harmonic transition-state theory on optB88-vdW//rev-vdW-DF2 gives the elementary step Ir(CH2CHCH2)3* + * → Ir(CH2CHCH2)2* + CH2CHCH2* on Ir(100) (remark: the same calculation in rev-vdW-DF2 missed its lab check on barriers) a log10(k_f/s⁻¹) at 200 °C of 7.3, a log10(k_f/s⁻¹) at 300 °C of 8.3, a log10(k_f/s⁻¹) at 400 °C of 9.0, a 300 °C reverse rate constant per site at unit coverages, log10(k/s⁻¹) of -27.2 and a log10 of the reactive sticking coefficient at 300 °C of 0.0.
harmonic transition-state theory on rev-vdW-DF2 predicts that HCOOH(ads) → CHOH(ads) + O(ads) on Ru(0001) with 2.9 nm⁻² of preadsorbed trimethylenemethane (1.02 nm² cell, tmm: trimethylenemethane) (remark: this method missed its lab check on clean surfaces' barriers; the barrier may be too high, as the path starts above the reactants' lowest state) has a log10(k_f/s⁻¹) at 200 °C of 1.9, a log10(k_f/s⁻¹) at 300 °C of 3.9, a log10(k_f/s⁻¹) at 400 °C of 5.3 and a log10 of the reactive sticking coefficient at 300 °C, neglecting site blocking by the layer of -9.5.
harmonic transition-state theory on rev-vdW-DF2 gives the surface step CH3C* → CH3* + C* over Al/Cu-terminated θ-CuAl2(101) (remark: this method missed its lab check on barriers) a log10(k_f/s⁻¹) at 200 °C of -2.2, a log10(k_f/s⁻¹) at 300 °C of 0.5 and a log10(k_f/s⁻¹) at 400 °C of 2.4.
harmonic transition-state theory on RPBE//rev-vdW-DF2 predicts that the elementary step Al(C2H5)3* → Al(C2H5)2* + C2H5* on NiAl(110) (Al/Ni termination) precovered with 2.4 acetylacetonate per nm² (1.64 nm² cell, acac: acetylacetonate) (remark: may be too fast, as any rise to the separated fragments isn't counted; the reactant is unbound in this method, so this means little) has a log10(k_f/s⁻¹) at 200 °C of 11.2, a log10(k_f/s⁻¹) at 300 °C of 11.3 and a log10(k_f/s⁻¹) at 400 °C of 11.4.